First-principles data

compound & space group & theory & remark & result \\
\hline
Zr2S3Se & P-3m1 & r²SCAN+D3(BJ) & - & reciprocal of the direction-averaged inverse hole effective mass 0.729 mₑ \\
Li4BaSb2 & R-3m & MVS & - & reciprocal of the direction-averaged inverse hole effective mass 0.400 mₑ \\
LiLuNiSn & F-43m & OFR2 & - & reciprocal of the direction-averaged inverse hole effective mass 0.277 mₑ \\
LaRhH$_{6}$ & R$\bar{3}$m & PBEsol+U+SOC & - & reciprocal of the direction-averaged inverse hole effective mass 0.397 mₑ \\
LiZnAs & P6$_{3}$/mmc & r2SCAN & - & reciprocal of the direction-averaged inverse hole effective mass 0.198 mₑ \\
Zn$_{2}$Ga$_{2}$S$_{5}$ & P$\bar{3}$m1 & BEEF-vdW & - & reciprocal of the direction-averaged inverse hole effective mass 0.811 mₑ \\
Sr$_{3}$S$_{2}$Te & P$\bar{3}$m1 & r2SCAN & - & reciprocal of the direction-averaged inverse hole effective mass 0.567 mₑ \\
NaBaScWO$_{6}$ & F$\bar{4}$3m & MS1 & doubtful & reciprocal of the direction-averaged inverse hole effective mass 1.594 mₑ \\
SrPbSO$_{6}$ & P312 & HSE06 & doubtful & reciprocal of the direction-averaged inverse hole effective mass 5.073 mₑ \\
La$_{4}$Lu$_{2}$O$_{9}$ & P3m1 & PBEsol & doubtful & reciprocal of the direction-averaged inverse hole effective mass 5.346 mₑ \\
Cd$_{2}$Al$_{2}$Se$_{5}$ & P$\bar{3}$m1 & LDA & doubtful & reciprocal of the direction-averaged inverse hole effective mass 0.608 mₑ \\
HfTiSi$_{2}$S$_{8}$ & I$\bar{4}$m2 & r2SCAN & - & reciprocal of the direction-averaged inverse hole effective mass 0.976 mₑ; highest phonon frequency at q = 0 for the cell used in the calculation 602.6 cm⁻¹ \\
Hg$_{2}$Zn$_{2}$SeS$_{3}$ & C2 & PBEsol & - & reciprocal of the direction-averaged inverse hole effective mass 0.134 mₑ; polycrystalline shear modulus in the Voigt-Reuss-Hill approximation 23.09 GPa; polycrystalline Young's modulus (Hill) 62.04 GPa; highest phonon frequency at q = 0 for the cell used in the calculation 312.3 cm⁻¹; mixing energy relative to HgZnS$_{2}$ and HgZnSe$_{2}$ in the I$\bar{4}$2d structure 3.520 meV per atom; Poisson's ratio (Voigt–Reuss–Hill average) 0.343 \\
Y$_{2}$In$_{2}$Se$_{3}$S$_{3}$ & P1 & LDA & doubtful & reciprocal of the direction-averaged inverse hole effective mass 0.680 mₑ \\
Cs$_{2}$AuInH$_{6}$ & Cm & PBEsol & - & reciprocal of the direction-averaged inverse hole effective mass 1.085 mₑ; polycrystalline shear modulus in the Voigt-Reuss-Hill approximation 4.12 GPa; polycrystalline Young's modulus (Hill) 10.64 GPa; Poisson's ratio (Voigt–Reuss–Hill average) 0.291; longitudinal wave speed c$_{L}$ in a polycrystal 1.709 km/s \\
ordered AgI$_{0.25}$Cl$_{0.75}$ & Pm$\bar{3}$m & r2SCAN & - & reciprocal of the direction-averaged inverse hole effective mass 0.479 mₑ; highest phonon frequency at q = 0 for the cell used in the calculation 156.7 cm⁻¹; mixing energy relative to AgCl and AgI in the Fm$\bar{3}$m structure 19.88 meV per atom \\